First-principles data

SiC (space group F-43m), P on C's site at the Si core of the Lomer edge dislocation, Burgers vector 1/2⟨110⟩, line along ⟨110⟩, glide plane (001), core structure: 5/7 ring, one defect per 12.3 Å of line; r2SCAN (remark: this method missed its lab check in Si; the crystal between the cell's cores is strongly sheared); defect–dislocation binding energy at EF = EV + 0.34 eV, positive for attraction 3.19 eV; defect–dislocation binding energy at EF = EV + 1.66 eV, positive for attraction 3.19 eV
hexagonal La2O3 (space group #164), yttrium atom occupying a lanthanum lattice site adjacent to the oxygen vacancy (YLa–VO), charge -1, spin 1/2, on the O site with 6 La at a mean 2.73 Å, about C1 symmetry, nucleus: La with 7 O at 2.31 to 2.77 Å, 3.96 Å from the atom with the most spin; r2SCAN on HSE06 geometries (remark: this charge is never the stable one; the defect's images may have set the spin's place); spin density integrated over the atom's Voronoi cell 0.007 electrons